{"formula": "Sc4Ga3N7", "sg": "Immm, No. 71", "xc": "r²SCAN", "hole mass (harmonic mean over directions) [m_e]": 0.479}
{"formula": "Ca3PbF8", "sg": "Pm-3m", "xc": "rMS-RPBEl", "hole mass (harmonic mean over directions) [m_e]": 2.372, "energy of mixing from CaF2 and PbF2 in the Fm-3m structure [meV/atom]": 13.24}
{"formula": "ordered Mg0.25Zn0.75GeO3", "sg": "C2, No. 5", "xc": "r²SCAN", "remark": "doubtful", "hole mass (harmonic mean over directions) [m_e]": 2.047}
{"formula": "H2InIBr4", "sg": "P1, No. 1", "xc": "PBEsol+D3(BJ)", "remark": "doubtful", "hole mass (harmonic mean over directions) [m_e]": 1.080}
{"formula": "ZrS2Br2", "sg": "C2/m, No. 12", "xc": "DFT-LDA", "hole mass (harmonic mean over directions) [m_e]": 2.731}
{"formula": "ScSbS2F2", "sg": "Pmn21, No. 31", "xc": "optB88-vdW", "remark": "doubtful", "hole mass (harmonic mean over directions) [m_e]": 0.979}
{"formula": "Ba2SrMgS4", "sg": "Cmmm", "xc": "WC", "remark": "doubtful", "hole mass (harmonic mean over directions) [m_e]": 0.637}
{"formula": "Ba2AuN", "sg": "R3m, No. 160", "xc": "GGA-PBEsol", "hole mass (harmonic mean over directions) [m_e]": 0.923}
{"formula": "GaSBr", "sg": "C2/m, No. 12", "xc": "vdW-DF-C09", "hole mass (harmonic mean over directions) [m_e]": 0.719}
{"formula": "Al2NP", "sg": "P-4m2, No. 115", "xc": "r²SCAN", "hole mass (harmonic mean over directions) [m_e]": 0.486}
{"formula": "ordered KNa0.5Li0.5Te", "sg": "P-4m2, No. 115", "xc": "mTASK", "remark": "doubtful", "hole mass (harmonic mean over directions) [m_e]": 1.159}
{"formula": "SrSnSe2", "sg": "Cm, No. 8", "xc": "vdW-DF-C09", "remark": "doubtful: the gap is so narrow that the bands may be inverted", "hole mass (harmonic mean over directions) [m_e]": 0.070}
{"formula": "ordered Ga0.6Al0.4As0.4Sb0.6", "sg": "R3m, No. 160", "xc": "DFT-LDA", "remark": "doubtful: the gap is so narrow that the bands may be inverted", "hole mass (harmonic mean over directions) [m_e]": 0.083}
{"formula": "ordered KMg0.5Cd0.5As", "sg": "P-4m2, No. 115", "xc": "mBJ", "remark": "doubtful", "hole mass (harmonic mean over directions) [m_e]": 0.658}
{"formula": "KRbLaSbSe4", "sg": "P2/m, No. 10", "xc": "GGA-PBEsol", "remark": "doubtful", "hole mass (harmonic mean over directions) [m_e]": 0.722}
{"formula": "Ba2Ag5BiSe6", "sg": "C2/m, No. 12", "xc": "rev-vdW-DF2", "hole mass (harmonic mean over directions) [m_e]": 0.768}